Computed values

[r²SCAN] BaGaSbF (P4/nmm), neutral interstitial nitrogen (N_i), 32 atoms/cell: max. displacement of host atoms = 0.505 Å
[PET-OMat-S (machine-learned potential)] TiNi4P2 (P42/mnm): volume per atom = 11.7 A^3/atom
[HSE06] Li5NBr2 (Immm), neutral native bromine interstitial (Br_i), 40 atoms/cell (remark: doubtful): calculated largest Eg near the Fermi energy = 1.609 eV
[PBEsol] SrRuCoO6 (P312), neutral oxygen-site vacancy (V_O), 27 atoms/cell (remark: doubtful): calculated energy separation between the highest filled and lowest empty states = 0.059 eV
[HSE06+D3(BJ)] Ti2Pt3S5Se5 (P3m1), neutral sulfur-site vacancy (V_S) (site 2 of 5), pure-element reservoirs, 45-atom supercell (remark: doubtful: it includes the strain energy of another functional's geometry): formation enthalpy = 2.44 eV
[r²SCAN] ordered W0.5Mo0.5Si2C3 (P3m1), aluminum atom occupying a silicon lattice site (Al_Si) (site 1 of 4), substituted fraction x = 1/16: energy of substitution = 0.34 eV
[r²SCAN] MgPb2Se3 (P-3m1), (10-10) surface, 3.6 Å film: surface energy σ = 0.46 J/m^2
[sX-LDA] ZnBi2O6 (P-31m): calculated direct gap Eg,dir = 1.424 eV; vs expt.: ZnBi2O6 (P42/mnm): optical gap = 1.53 eV (diffuse reflectance)
[r2SCANh] ilmenite-type NiTiO3, scandium atom occupying a nickel lattice site (Sc_Ni), 12.5% Sc-doped (remark: not the ground state): net magnetic moment of the simulation cell (spin only) = 13 Bohr magnetons, largest single-site spin moment (m_max) = 1.707 Bohr magnetons
[HSE06+D3(BJ)] AlBNP (R3m), neutral O interstitial, 64-atom cell, from the pure elements (remark: doubtful: it includes the strain energy of another functional's geometry): formation enthalpy = -2.30 eV
[PBEsol] CrAu6In (P4/mmm), cobalt atom occupying a chromium lattice site (Co_Cr), substituted fraction x = 1/4 (remark: not the ground state): energy of substitution = 0.51 eV
[PBEsol] HgP2 (P43212): volume per atom = 22.5 A^3/atom
[HSE06] ordered In0.8Al0.2P0.4Sb0.6(010) surface (Cm), 8.7 Å slab: average nearest-neighbor distance = 2.559 Å, slab thickness d between the centres of the outermost atoms = 7.595 Å, closest atom–atom distance = 2.346 Å
[HSE06] Mg3Hf2TaN6 (C2/m), neutral O interstitial, 36-atom cell: density of states N(E) averaged over approximately EF ± 0.4 eV = 0.069 states/eV per atom
[MACE-MPA-0 (machine-learned potential)] NbTi2Sn2S10 (C2/m) (remark: doubtful: it includes the strain energy of another functional's geometry): ΔHf = -0.81 eV/atom
[LDA] TiTaIr2(110) surface (P4/mmm), 10.2 Å slab: work function Φ = 4.76 eV
[vdW-DF-C09] MoPd9Ag2 (P4/mmm), indium atom occupying a silver lattice site (In_Ag), substituted fraction x = 1/4: density of states N(E) averaged over approximately EF ± 0.4 eV = 0.930 states/eV per atom
[r²SCAN] NiAg2Al5 (R3m), zinc atom occupying a silver lattice site (Zn_Ag) (next to 6 Ag and 6 Al), substituted fraction x = 1/8: density of states N(E) averaged over approximately EF ± 0.4 eV = 0.406 states/eV per atom
[HSE06] K2CdSnS4 (I-4): calculated energy gap = 2.98 eV; vs expt.: K2CdSnS4 (monoclinic): band gap = 2.2 eV
[HSE06] Mg4RhNi (P4/mmm), neutral nickel-site vacancy (V_Ni), pure-element reservoirs, 24-atom supercell (remark: doubtful: it includes the strain energy of another functional's geometry): formation enthalpy = 0.84 eV
[HSE12] Co2Pt3NiCu2 (P-1): calculated energy gap = 0.00 eV
[r²SCAN] AgNiS2 (P63/mmc), (11-20) surface, 6.6 Å film: density of states N(E) averaged over approximately EF ± 0.2 eV = 0.632 states/eV per atom
[PBEsol+U+SOC] SrAgCuGe2 (F222): density of states N(E) averaged over approximately EF ± 0.4 eV = 0.337 states/eV per atom
[HSE06] ordered Rb1.5K0.5ZnSn (Pm): ΔHf = -0.18 eV/atom